Computed values

r2SCAN+rVV10 run on pristine W(110), surface W atom (bonded to H and 10 W, and to C of the adsorbate; level with the adsorbate-free surface's top heavy atom; one of 5 alike) beside the adsorbed product of the step AlMe* → Al* + Me* (earlier: AlMe3 monomer dissociates at its bond to Me, then the fragment gives Me to the face), coverage 0.88 per nm² (remark: the product may have lower forms) finished: W-H bond distance = 2.21 Å, shortest W–W bond = 2.70 Å, upper end of the W–W bond-length range = 3.15 Å, bond length between surface W and adsorbate C = 2.43 Å